Simulation summary

| Compound | Space group | System | Functional | Remark | Result | measured |
|---|---|---|---|---|---|---|
| the gas-phase dissociative electron attachment e⁻ + InBr3(C2H4) → InBr2(C2H4) + Br⁻ | - | - | B2GP-PLYP-D3(BJ)//ωB97X-D3(BJ) | not checked against measurements | thermochemical onset at 0 K 0.06 eV | - |
| cubic C (carbon) | Fd-3m | substitutional Cd impurity, charge -2, no free-carrier scattering, 1e20 defects/cm³ | HSE06 (partly with r2SCAN force constants) + T-matrix and Boltzmann transport | the same calculation in r2SCAN missed its lab check on dopants that give free carriers; from a small supercell, whose images affect the defect strongly | average inverse relaxation time for phonon-defect scattering at 4 THz (force-constant change ΔK only) 0.28 ns⁻¹; average inverse relaxation time for phonon-defect scattering at 6 THz (force-constant change ΔK only) 1.5 ns⁻¹; average inverse relaxation time for phonon-defect scattering at 8 THz (force-constant change ΔK only) 5.2 ns⁻¹; average inverse relaxation time for phonon-defect scattering at 12 THz (force-constant change ΔK only) 63 ns⁻¹; average inverse relaxation time for phonon-defect scattering at 16 THz (force-constant change ΔK only) 200 ns⁻¹; average inverse relaxation time for phonon-defect scattering at 24 THz (force-constant change ΔK only) 110 ns⁻¹ | - |
| wurtzite AlN | P63mc | P on N's site, charge +1, 1 unpaired electron, no free-carrier scattering, 1e20 defects/cm³ | PBEsol (partly with r2SCAN force constants) + T-matrix and Boltzmann transport | the same calculation in r2SCAN missed its lab check on dopants that give free carriers; the defect's scattering is probably a little low; leaves out scattering by the defect's spin or reorientation; sensitive to a small gap between the defect's levels | κ_lat perpendicular to c at 300 K 94.2 W/(m·K); κ_L ∥ c at 300 K 90.1 W/(m·K) | - |
| water-solvated [CdF2(H2O)4] complex | - | distorted octahedral, singlet | ωB97M-V/SMD//B3LYP-D4 with no outer waters | - | E_HOMO -11.049 eV; LUMO level (possibly a diffuse orbital) 0.428 eV; solvation energy from a continuum solvent model -217.3 kJ mol⁻¹; dipole moment 14.34 D | - |
| bare m-ZrO2(-111) surface | - | surface O atom (bonded to H and 2 Zr; 0.1 Å above the adsorbate-free surface's top heavy atom) beside reacted hexafluoroacetylacetone (enol) (split into C5HF6O2 (on Zr) and H (on O)), coverage 0.75 per nm² | PBEsol ΔSCF on r2SCAN+rVV10 geometries | its lab check passed, but had no case like this; other products may be lower | O 1s XPS peak position on a binding-energy scale zeroed at the adsorbate-free surface's vacuum level and calibrated with one measured line 536.70 eV; O 1s chemical shift referenced to the substrate's own O 1s line 1.36 eV | - |
| In3AlAs4 | P-43m | Si on As's site, an ordered alloy | DD-RSH-CAM | not converged with the cell's size; spin-orbit coupling matters here, and is left out; this method missed its lab check | acceptor ionization energy (0/-1) 0.12 eV; transition level ε(0/-1) measured down from the CBM 1.04 eV | - |
| amorphous InGaZnO4 (cooled at 3 K/ps) | - | O atom (of a hydroxyl; neighbours Zn at 1.99 Å (which has 4 O), In at 2.32 Å (6 O); H at 0.962 Å; 0.96 Å from the defect) at interstitial H (charge -1; as a hydroxyl; nearest metals Zn at 2.5 Å, Ga at 2.7 Å, Ga at 2.8 Å, Zn at 2.8 Å and In at 2.9 Å) | HSE06 on r2SCAN geometries | such values missed their lab check; a learned potential made the glass; metals trap two of the electrons, and in HSE06 such forms are almost never as stable as charge +1 | ¹⁷O quadrupolar coupling constant C_Q -7.01 MHz; electric-field-gradient (EFG) asymmetry η 0.28 | - |
| low quartz (silica) | - | pair made of a Ge dopant on a Si site and a N dopant on an O site, charge +1, spin 1, about C1 symmetry, nucleus: O with 1 Si at 1.63 Å and 1 Ge at 1.70 Å, 2.89 Å from the atom with the most spin | r2SCAN on HSE06 geometries | - | e²qQ/h for ¹⁷O -6.90 MHz; N↑ − N↓ in the atom's Voronoi cell 0.026 electrons | - |
| cubic MgO (magnesium oxide) | Fm-3m | - | DFT-PBEsol | - | cell parameter a 4.211 angstrom | a = 4.21 Å (face-centered cubic, single crystal) |
| abstraction reaction SiHCl3 + Cl → SiCl3 + HCl in the gas phase | - | - | r2SCAN-D4//ωB97X-D3(BJ) | the same calculation in ωB97M-V missed its lab check on activation energies | enthalpy barrier at 298 K with respect to the free reactants on the doublet potential energy surface -6.6 kJ mol⁻¹ | - |
| polar Pca2₁ phase of HfO2 with 6.25 cat.% Lu and 6.25 cat.% Nb | - | stress-free, one quasi-random Hf28Lu2Nb2O64 cell | DFT-PBEsol | not checked against measurements | arithmetic mean of the Voigt and Reuss bulk moduli 214 GPa; Hill shear modulus, G_H 110 GPa | - |
| hexagonal Ru (ruthenium) | P6_3/mmc | O substituting for Ru in an off-center position | RPBE + defect scattering theory | another form has nearly the same energy | average residual resistivity per at.% over crystal directions, dilute limit 7.73 μΩ cm per at.% | - |
| perovskite compound SrZrO3 | - | (110) film at -2% biaxial strain, space group Pnma | HSE06 on r2SCAN+rVV10 geometries | not checked against measurements | calculated bandgap energy 5.48 eV | - |
| the aqueous oxidation of the Si-C bond of Si(OH)3-CH3 (a cluster model of a low-k organosilicate) by H2O2 with F⁻ | - | 3 further explicit waters, etchant at 1 mol/L, its parts already together, multistep oxidation | ωB97M-V/C-PCM//B3LYP-D4 | this method missed its lab check; probably too high, as this functional overestimates saddles with a long O-O bond | free energy of activation ΔG_act (25 °C, max. rise from reactants or any prior minimum) 156.3 kJ mol⁻¹; base-10 logarithm of the per-bond Eyring rate in s⁻¹ at 25 °C and a pre-associated etchant concentration of 1 mol L⁻¹ -14.6 | - |
| N2 adsorbed at the Al-terminated γ-TiAl(110) surface | - | - | r2SCAN+rVV10//rev-vdW-DF2 | the same calculation in rev-vdW-DF2 missed its lab check; the slab's lower magnetic state isn't used | E_ad (negative = bound) -1.24 eV; ΔE_f [NH3(g)/H2(g) reference] 0.75 eV | - |
| amorphous In-Ga oxide (In:Ga = 1:1) | - | O atom (neighbours Ga at 1.84 Å (which has 4 O), In at 2.06 Å (4 O), In at 2.27 Å (6 O); H at 2.05 Å; 2.05 Å from the defect) at interstitial H (charge 0; as H on metal; nearest metals In at 1.9 Å, Ga at 2.3 Å, In at 2.5 Å, Ga at 2.9 Å and In at 3.1 Å) | LAK on r2SCAN geometries | a learned potential made the glass; the structure isn't a minimum in HSE06; this form is never the stable one in HSE06 | oxygen-17 isotropic hyperfine coupling (HFC) -41.6 MHz; oxygen-17 principal hyperfine parameter A of smallest magnitude -14.7 MHz; intermediate-magnitude principal component of the oxygen-17 hyperfine interaction -15.8 MHz; ¹⁷O hyperfine coupling A_zz (largest-magnitude principal value) -94.4 MHz | - |
| cyclo[CH2CH2CH2CH2CH] adsorbed on Ni-terminated δ-Ni2Si(100) (axes b < a < c) | - | - | r2SCAN+rVV10//rev-vdW-DF2 | the same calculation in rev-vdW-DF2 missed its lab check | ΔE_f [CH4(g)/H2(g) reference] 3.59 eV | - |
| subsurface F_i beneath Ni/Si-terminated NiSi(111) | - | axes b < a < c, 1.3 F atoms/nm², most stable site up to 2.15 Å deep | rev-vdW-DF2 | this method missed its lab check on pure metals; a host atom moved far off its site; metastable, as a structure with a displaced host atom lies lower | ΔE_abs(F) vs. HF(g) − ½ H2(g) (< 0 exothermic) 1.85 eV; energy relative to adsorbed F 3.66 eV | - |
| (123) twin boundary in C54 TiSi2 | - | with a the shortest axis and c the longest | LAK + Landauer transport | the same calculation in r2SCAN missed its lab check on pure metals' clean boundaries; a lower structure may exist | specific resistance 2.04 fΩ m²; mean reflection coefficient for electrons 55.9 %; Landauer G/A 0.2738 ×10¹⁵ S/m² | - |
| oxygen at a coherent Σ3 (111)[1-10] twin boundary in face-centered cubic aluminum | - | interstitial, 7.24 solute atoms per nm² | DFT (r2SCAN) | the solute's site lies off the boundary plane | minimum O–Al separation 1.88 angstrom; expansion normal to the boundary relative to the clean boundary 0.40 angstrom | - |
| gaseous BiMe3 | - | name: trimethylbismuth | PBE0-D3(BJ)//ωB97X-D3(BJ) | not checked against measurements | IE_v 8.30 eV | - |
| In-Ga-Zn oxide (amorphous, 4:1:1 metal atomic ratio) | - | In atom (with a share of the trapped electrons; neighbours O at 2.10, 2.15, 2.18 and 2.33 Å; nearest metal In at 3.04 Å; 5.82 Å from the defect) at interstitial H (charge -1; as a hydroxyl; nearest metals Ga at 2.4 Å, In at 2.6 Å, In at 2.7 Å, In at 2.8 Å and In at 3.2 Å) | r2SCAN ΔSCF | not checked against measurements; a learned potential made the glass; metals trap two of the electrons, and in HSE06 such forms are almost never as stable as charge +1; includes a lasting rearrangement of the glass; without the cell's charged background, about 0.2 eV higher per unit of positive charge | ΔE_B(In 3d) with respect to the pristine-film In average -0.45 eV | - |
| adsorbate-free W(110) surface | - | ordered monolayer of the carboxylic acid C12H24O2 (R-COOH → RCOO* + ½ H2, R = undecyl) | optB88-vdW on rev-vdW-DF2 geometries | not checked against measurements; a small difference, which magnifies errors | ΔE_rxn per additional molecule for a coverage change from 4.04 to 4.72 nm⁻² (exothermic if negative) -3.9 eV | - |
| Mg2Ir5GaB2 | P4/mbm | r2SCAN structure | LAK + Boltzmann transport with a constant mean free path | the same calculation in r2SCAN missed its lab check | apparent carrier conc. n_Hall at 295 K (from magnitude of avg. R_H) 2.06 ×10²² cm⁻³; Hall mobility per nanometre of carrier mean free path (T = 295 K) 1.78 cm² V⁻¹ s⁻¹ | - |